[r2SCAN+rVV10] Si0.5Ge0.5(100)-(2×1), with one H on each dimer atom, C atom (in C9H24HfN3; bonded to 3 H and C; one of 3 alike) of the adsorbed product of the step Si-H* + Hf(NEtMe)4 → Si-Hf(NEtMe)3* + HNEtMe, coverage 0.82 per nm² (remark: one random arrangement of the alloy; the product may have lower forms): C–H bond length = 1.09 Å, d(C–C) = 1.53 Å, height relative to the topmost heavy atom of the surface before adsorption = 4.3 Å
[r2SCAN ΔSCF on r2SCAN+rVV10 geometries] bare NiSi (010) substrate (Pnma axes, b < a, c), C atom (in C5CrO5; bonded to O and Cr; one of 4 alike) of reacted Cr(CO)6 (split into C5CrO5 (on Ni and Si) and CO (on Ni)), surface coverage 0.89 nm⁻² (remark: its lab check passed, but had no case like this; the thin slab distorts; the surface is metastable, as it has a lower form; other products may be lower): EB(C 1s) (EF = 0, calibrated to one experimental line) = 286.26 eV
[HSE06+rVV10 on r2SCAN+rVV10 geometries] one Zn atom on free-standing graphene with a divacancy whose 4 rim atoms are alternately substituted by N and O (remark: the same calculation in r2SCAN+rVV10 missed its lab check): adsorption energy at the most stable site, relative to the isolated atom (positive = bound) = 1.15 eV, saddle-point energy for passing through, measured from the free-atom limit = -0.48 eV, energy at the most stable site relative to an adatom on the pristine sheet = -0.99 eV, energy at the through-sheet saddle point with respect to an adatom on the defect-free sheet = -0.32 eV
[PBEsol ΔSCF on r2SCAN+rVV10 geometries] TiSi2(001) (Strukturbericht C54, clean surface), F atom (bonded to C, and to Ti of the surface) of intact adsorbed CHF3, surface coverage 0.64 nm⁻² (remark: its lab check passed, but had no case like this; the thin slab distorts; the surface is metastable, as it has a lower form): EB(F 1s) (EF = 0, calibrated to one experimental line) = 688.65 eV
[CCSD(T)//ωB97X-D3(BJ)] gas-phase dissociation ReO3(OMe) → ReO2(OMe) + O (remark: not checked against measurements; some of this molecule's thresholds have a large triples correction): bond dissociation energy (BDE) at 0 K = 5.83 eV
[r2SCAN ΔSCF on r2SCAN+rVV10 geometries] bare (001) surface of monoclinic HfO2, surface Hf atom (bonded to 6 O; 1.1 Å below the surface's top heavy atom; one of 4 alike) (remark: its lab check passed, but had no case like this; the surface is metastable, as it has a lower form; less sure for a transition metal in a compound): Hf 4f7/2 binding energy shift relative to the substrate peak = -0.14 eV, initial-state Hf 4f7/2 chemical shift referenced to the substrate signal = -0.33 eV, relaxation contribution to the Hf 4f7/2 chemical shift with respect to the substrate peak = 0.19 eV
[r2SCAN+rVV10] Mo-for-B substitution in a suspended h-BN monolayer (remark: the electrons may not be bound; the conduction band edge is a weakly bound state; such values missed their lab check): (0/−) charge transition level below the CBM = 0.61 eV
[harmonic transition-state theory on rev-vdW-DF2] SiHN(CH3)2(ads) → SiN(CH3)2(ads) + H(ads) on Si-terminated RhSi(011) (MnP type, axes b < a < c) (remark: this method missed its lab check on barriers): base-10 logarithm of the forward reaction rate constant in s⁻¹ at 200 °C = 6.7, base-10 logarithm of the forward reaction rate constant in s⁻¹ at 300 °C = 8.1, base-10 logarithm of the forward reaction rate constant in s⁻¹ at 400 °C = 9.0, log10(k_rev/s⁻¹) at 300 °C, per site at unit coverages = 11.0
[r²SCAN] Si-I, In_Si–B_Si pair, most stable geometry for each charge state (remark: the pair may not be bound): algebraically smallest eigenvalue of Pij, the elastic dipole tensor, in the -2 charge state with EF at the valence-band edge (positive if the crystal expands) = -4.2 eV, intermediate principal double-force moment of the defect (elastic dipole, positive = expansive), charge -2, Fermi level at the top of the valence band = -4.2 eV, largest principal elastic dipole component, q = -2, Fermi level referenced to and set at the VBM (positive sign for lattice dilation) = -2.4 eV
[rev-vdW-DF2] the reaction SiH(CH3)2* → SiHCH3* + CH3* on Mo(110): Si-C bond length in the transition state (breaking bond) = 2.36 Å, TS imaginary mode frequency with a frozen slab (absolute value) = 203 1/cm, net Bader charge of the adsorbate at the transition state = -0.59 e, zero-point energy correction to the forward activation energy = -0.06 eV
[PBEsol] wurtzite Zn0.67Mg0.33O with S on 4.17% of the anion sites, stress-free, one quasi-random Zn32Mg16O46S2 cell (remark: the same calculation in r2SCAN+rVV10 missed its lab check): ε∞ perpendicular to c = 4.21, ε∞,∥ = 4.31
[r2SCAN-D4//ωB97X-D3(BJ)] gas-phase ion-pair formation e⁻ + GeMeEt → GeEt⁺ + CH3⁻ + e⁻ (remark: not checked against measurements): thermodynamic energy threshold E_thr at 0 K = 9.56 eV